Computed values

| Formula | Space group | Case | Method | Result |
|---|---|---|---|---|
| SrSnS3 | R-3 | Mössbauer hyperfine parameters of 119Sn | r2SCAN+rVV10 | isomer shift against CaSnO3 or SnO2 (Sn) 1.06 mm/s; quadrupole splitting (Sn) 0.05 mm/s; field gradient Vzz (Sn) -0.55 ×10²¹ V/m²; field gradient's asymmetry (Sn) 0.00 |
| Sc6Zn5Sn | Cmmm | Mössbauer hyperfine parameters of 119Sn | r2SCAN meta-GGA | isomer shift against CaSnO3 or SnO2 (Sn) 1.80 mm/s; quadrupole splitting (Sn) 0.15 mm/s; field gradient Vzz (Sn) -1.77 ×10²¹ V/m²; field gradient's asymmetry (Sn) 0.09 |
| Hf2Pd9Sn | P4/mmm | Mössbauer hyperfine parameters of 119Sn | r2SCAN meta-GGA | isomer shift against CaSnO3 or SnO2 (Sn) 1.73 mm/s; quadrupole splitting (Sn) -0.13 mm/s; field gradient Vzz (Sn) 1.56 ×10²¹ V/m²; field gradient's asymmetry (Sn) 0.00 |
| ZnSnAsP | I2_12_12_1 | Mössbauer hyperfine parameters of 119Sn | r2SCAN meta-GGA | isomer shift against CaSnO3 or SnO2 (Sn) 1.73 mm/s; quadrupole splitting (Sn) 0.13 mm/s; field gradient Vzz (Sn) -1.54 ×10²¹ V/m²; field gradient's asymmetry (Sn) 0.54 |
| BaPtSn2Si | I4mm | Mössbauer hyperfine parameters of 119Sn | r2SCAN meta-GGA | isomer shift against CaSnO3 or SnO2 (Sn) 2.15 mm/s; quadrupole splitting (Sn) -1.50 mm/s; field gradient Vzz (Sn) 17.6 ×10²¹ V/m²; field gradient's asymmetry (Sn) 0.42 |
| SrAu4Sn | C2/m | Mössbauer hyperfine parameters of 119Sn | r2SCAN meta-GGA | isomer shift against CaSnO3 or SnO2 (Sn) 2.11 mm/s; quadrupole splitting (Sn) 0.51 mm/s; field gradient Vzz (Sn) -5.63 ×10²¹ V/m²; field gradient's asymmetry (Sn) 0.72 |
| Eu5Sn2As6 | Pbam | Mössbauer hyperfine parameters of 119Sn | r2SCAN+rVV10 | isomer shift against CaSnO3 or SnO2 (Sn) 1.79 mm/s; quadrupole splitting (Sn) 0.27 mm/s; field gradient Vzz (Sn) -3.18 ×10²¹ V/m²; field gradient's asymmetry (Sn) 0.18 |
| CaAu4Ga2Sn | R-3m | 119Sn Mössbauer spectrum | r2SCAN meta-GGA | isomer shift against CaSnO3 or SnO2 (Sn) 2.29 mm/s; quadrupole splitting (Sn) -0.02 mm/s; field gradient Vzz (Sn) 0.26 ×10²¹ V/m²; field gradient's asymmetry (Sn) 0.00 |
| CaAgSn2 | Cmcm | 119Sn Mössbauer spectrum | r2SCAN meta-GGA | isomer shift against CaSnO3 or SnO2 (Sn) 2.27 mm/s; quadrupole splitting (Sn) 1.03 mm/s; field gradient Vzz (Sn) -10.9 ×10²¹ V/m²; field gradient's asymmetry (Sn) 0.95 |
| Au8SnSb2 | P-1 | 119Sn Mössbauer spectrum | r2SCAN meta-GGA | isomer shift against CaSnO3 or SnO2 (Sn) 2.38 mm/s; quadrupole splitting (Sn) -0.88 mm/s; field gradient Vzz (Sn) 9.93 ×10²¹ V/m²; field gradient's asymmetry (Sn) 0.64 |
| LaNi2Sn | Pmma | Mössbauer hyperfine parameters of 119Sn | r2SCAN meta-GGA | isomer shift against CaSnO3 or SnO2 (Sn) 1.90 mm/s; quadrupole splitting (Sn) -0.23 mm/s; field gradient Vzz (Sn) 2.77 ×10²¹ V/m²; field gradient's asymmetry (Sn) 0.22 |
| Zr2Co3Sn | P63/mmc | 119Sn Mössbauer spectrum | r2SCAN meta-GGA | isomer shift against CaSnO3 or SnO2 (Sn) 1.41 mm/s; quadrupole splitting (Sn) -0.06 mm/s; field gradient Vzz (Sn) 0.73 ×10²¹ V/m²; field gradient's asymmetry (Sn) 0.00 |
| Ca3Sn2S7 | Pbam | Mössbauer hyperfine parameters of 119Sn | r2SCAN meta-GGA | isomer shift against CaSnO3 or SnO2 (Sn) 1.27 mm/s; quadrupole splitting (Sn) 0.68 mm/s; field gradient Vzz (Sn) -7.90 ×10²¹ V/m²; field gradient's asymmetry (Sn) 0.51 |
| Pd7SnP2Te2 | I4/mmm | Mössbauer hyperfine parameters of 119Sn | r2SCAN meta-GGA | isomer shift against CaSnO3 or SnO2 (Sn) 1.67 mm/s; quadrupole splitting (Sn) -0.43 mm/s; field gradient Vzz (Sn) 5.19 ×10²¹ V/m²; field gradient's asymmetry (Sn) 0.00 |
| Tl2SnS3 | P-1 | Mössbauer hyperfine parameters of 119Sn | r2SCAN+rVV10 | isomer shift against CaSnO3 or SnO2 (Sn) 1.36 mm/s; quadrupole splitting (Sn) -1.09 mm/s; field gradient Vzz (Sn) 11.7 ×10²¹ V/m²; field gradient's asymmetry (Sn) 0.90 |
| Ni14GaSn | P4/mmm | Mössbauer hyperfine parameters of 119Sn | r2SCAN meta-GGA | isomer shift against CaSnO3 or SnO2 (Sn) 1.34 mm/s; quadrupole splitting (Sn) -0.17 mm/s; field gradient Vzz (Sn) 2.09 ×10²¹ V/m²; field gradient's asymmetry (Sn) 0.00 |
| MgSn2 | Fddd | Mössbauer hyperfine parameters of 119Sn | r2SCAN meta-GGA | isomer shift against CaSnO3 or SnO2 (Sn) 2.64 mm/s; quadrupole splitting (Sn) -0.51 mm/s; field gradient Vzz (Sn) 5.96 ×10²¹ V/m²; field gradient's asymmetry (Sn) 0.50 |
| Cr4SnGeC2 | P-6m2 | Mössbauer hyperfine parameters of 119Sn | r2SCAN meta-GGA | isomer shift against CaSnO3 or SnO2 (Sn) 2.00 mm/s; quadrupole splitting (Sn) 1.93 mm/s; field gradient Vzz (Sn) -23.3 ×10²¹ V/m²; field gradient's asymmetry (Sn) 0.00 |
| BaCu2Sn | R-3m | 119Sn Mössbauer spectrum | r2SCAN meta-GGA | isomer shift against CaSnO3 or SnO2 (Sn) 1.53 mm/s; quadrupole splitting (Sn) -0.04 mm/s; field gradient Vzz (Sn) 0.50 ×10²¹ V/m²; field gradient's asymmetry (Sn) 0.00 |
| La7Ir2Sn2 | Imm2 | Mössbauer hyperfine parameters of 119Sn | r2SCAN meta-GGA | isomer shift against CaSnO3 or SnO2 (Sn) 1.90 mm/s; quadrupole splitting (Sn) 0.57 mm/s; field gradient Vzz (Sn) -6.28 ×10²¹ V/m²; field gradient's asymmetry (Sn) 0.74 |
| Au14ZnSn | P4/mmm | Mössbauer hyperfine parameters of 119Sn | r2SCAN meta-GGA | isomer shift against CaSnO3 or SnO2 (Sn) 1.93 mm/s; quadrupole splitting (Sn) -0.07 mm/s; field gradient Vzz (Sn) 0.82 ×10²¹ V/m²; field gradient's asymmetry (Sn) 0.00 |
| MnAu4Sn | P4/mmm | Mössbauer hyperfine parameters of 119Sn | r2SCAN meta-GGA | isomer shift against CaSnO3 or SnO2 (Sn) 2.48 mm/s; quadrupole splitting (Sn) 0.51 mm/s; field gradient Vzz (Sn) -6.19 ×10²¹ V/m²; field gradient's asymmetry (Sn) 0.00 |
| YSnO2N | P63cm | 119Sn Mössbauer spectrum | r2SCAN meta-GGA | isomer shift against CaSnO3 or SnO2 (Sn) 0.58 mm/s; quadrupole splitting (Sn) -0.28 mm/s; field gradient Vzz (Sn) 3.41 ×10²¹ V/m²; field gradient's asymmetry (Sn) 0.15 |
| FeNiSn4 | P4/mcc | 119Sn Mössbauer spectrum | r2SCAN meta-GGA | isomer shift against CaSnO3 or SnO2 (Sn) 2.19 mm/s; quadrupole splitting (Sn) 0.82 mm/s; field gradient Vzz (Sn) -9.78 ×10²¹ V/m²; field gradient's asymmetry (Sn) 0.21 |
| LaAg4Sn | F-43m | Mössbauer hyperfine parameters of 119Sn | r2SCAN meta-GGA | isomer shift against CaSnO3 or SnO2 (Sn) 2.39 mm/s; quadrupole splitting (Sn) 0.00 mm/s |
| TiPdSn | P6_3/mmc | Mössbauer hyperfine parameters of 119Sn | r2SCAN meta-GGA | isomer shift against CaSnO3 or SnO2 (Sn) 1.54 mm/s; quadrupole splitting (Sn) -1.36 mm/s; field gradient Vzz (Sn) 16.4 ×10²¹ V/m²; field gradient's asymmetry (Sn) 0.02 |
| Zr4SnC2 | Cmcm | Mössbauer hyperfine parameters of 119Sn | r2SCAN meta-GGA | isomer shift against CaSnO3 or SnO2 (Sn) 1.84 mm/s; quadrupole splitting (Sn) -0.84 mm/s; field gradient Vzz (Sn) 10.2 ×10²¹ V/m²; field gradient's asymmetry (Sn) 0.14 |
| In3SnBi2 | C2/c | 119Sn Mössbauer spectrum | r2SCAN+rVV10 | isomer shift against CaSnO3 or SnO2 (Sn) 2.79 mm/s; quadrupole splitting (Sn) 0.76 mm/s; field gradient Vzz (Sn) -9.15 ×10²¹ V/m²; field gradient's asymmetry (Sn) 0.04 |
| La4FeSn | P-1 | 119Sn Mössbauer spectrum | r2SCAN meta-GGA | isomer shift against CaSnO3 or SnO2 (Sn) 1.87 mm/s; quadrupole splitting (Sn) -0.67 mm/s; field gradient Vzz (Sn) 7.22 ×10²¹ V/m²; field gradient's asymmetry (Sn) 0.87 |
| LiLaNiSn | F-43m | Mössbauer hyperfine parameters of 119Sn | r2SCAN meta-GGA | isomer shift against CaSnO3 or SnO2 (Sn) 1.68 mm/s; quadrupole splitting (Sn) 0.00 mm/s |
| Nb6PdSn | Cmmm | Mössbauer hyperfine parameters of 119Sn | r2SCAN meta-GGA | isomer shift against CaSnO3 or SnO2 (Sn) 1.45 mm/s; quadrupole splitting (Sn) -0.36 mm/s; field gradient Vzz (Sn) 4.28 ×10²¹ V/m²; field gradient's asymmetry (Sn) 0.19 |
| CaInGaSn | Pmmm | Mössbauer hyperfine parameters of 119Sn | r2SCAN meta-GGA | isomer shift against CaSnO3 or SnO2 (Sn) 2.34 mm/s; quadrupole splitting (Sn) -1.23 mm/s; field gradient Vzz (Sn) 14.6 ×10²¹ V/m²; field gradient's asymmetry (Sn) 0.24 |